First-principles data

Within hybrid DFT (HSE06), orthorhombic B2La2N2PdRh (space group C222, no. 21) (remark: doubtful: it includes the strain energy of another functional's geometry) is found to have an energy relative to the P-4m2 order of -6.885 meV/atom. Ni2SSe (space group P42/mcm) was studied in SCAN (remark: doubtful: it includes the strain energy of another functional's geometry), where its energy relative to the P-4m2 order equals -4.736 meV/atom. tetragonal NiP2Si (space group P-4m2, no. 115) (C222 atomic arrangement) was studied in WC (remark: doubtful: it includes the strain energy of another functional's geometry), where its energy relative to the P-4m2 order equals 0.014 meV/atom. orthorhombic Ir3NiSi2 (space group Ibam, no. 72) was studied in vdW-DF-cx (remark: doubtful: it includes the strain energy of another functional's geometry), where its energy relative to the P-4m2 order equals 14.17 meV/atom. Within optPBE-vdW, orthorhombic Al2Co2IrMn2Pd (space group Pmmm, no. 47) (remark: doubtful: it includes the strain energy of another functional's geometry) is found to have an energy relative to the P-4m2 order of 28.26 meV/atom. CsK3S2 (space group I-42d) was studied in vdW-DF-C09 (remark: doubtful: it includes the strain energy of another functional's geometry), where its energy relative to the P-4m2 order equals -3.508 meV/atom. Within DFT (PBEsol), tetragonal CaMgRb2Sb2 (space group I4mm, no. 107) is found to have an energy relative to the P-4m2 order of 8.837 meV/atom. Within DFT (r2SCAN), orthorhombic AsIn4PSb2 (space group Pmm2, no. 25) is found to have an energy relative to the P-4m2 order of -5.762 meV/atom. Within PET-MAD-S 1.6 (machine-learned potential), orthorhombic Al2Cu2Hf2IrPt (space group Pmmm, no. 47) is found to have an energy relative to the P-4m2 order of 115.3 meV/atom.